DFT results

Crystal	Symmetry	Case	Theory	Computed band gap [eV]	measured
LiBiS2	R-3m	-1.5% biaxial strain in the (0001) plane	DFT-HSE06	2.1	-
antifluorite Mg2Ge	-	-	r2SCANh	0.8	band gap = 0.55 eV (polycrystal, thermal gap, extrapolated to 0 K)
YSH	#194	(11-20)-plane biaxial strain: +2%, cell clamped out of plane	DFT-HSE06	2.9	-
Cd3Be2SSe4	#160	-	HISS	2.3	-
CsTlCu2Br3Cl	#1	(001) plane strained biaxially by -1.2%	DD-RSH-CAM+SOC	4.9	-
Ga2S2Te	#109	(110) plane strained biaxially by -0.75%	DFT-HSE06	3.0	-
CaCdZn2S4	#38	+1.5% axial strain in the [100] direction	DFT-HSE06	2.8	-
InGa2BN4	Pm	-	HISS	3.1	-
MoZrSnSe6	R3	-	BEEF-vdW	0.2	-
Sc2S3	R-3c	-	vdW-DF	1.6	Sc2S3 (Fddd): band gap = 2.8 eV
Mg5S2Se3	Imm2	-	DFT-HSE06	3.7	-
Ruddlesden-Popper Ba2SnO4	I4/mmm	+3% uniaxial strain along [100]	DFT-HSE06	4.2	-